formula, symmetry, system, method, remark, result
Ba3Pd3Zn3Ga2Si, Cm, -, r²SCAN, -, mean bond length at the Ga site for 6-fold coordination 2.595 Å; mean bond length at the Si site for 6-fold coordination 2.578 Å
MgTiRuIr, F-43m, "+2% biaxial strain in (111), no Poisson relaxation", PET-MAD-S 1.6 (machine-learned potential), -, E_strain 13.51 meV per atom; average of the two in-plane principal stresses (tension taken as positive) 7.159 GPa
ScGeIO6, P312, on the lattice of ScPbIO6, HISS, -, computed Eg^dir 4.405 eV
Ba4Pb2BiAsSb2, Pm, -, GGA-PBEsol, without LO-TO splitting, top zone-centre optical mode 168 cm^-1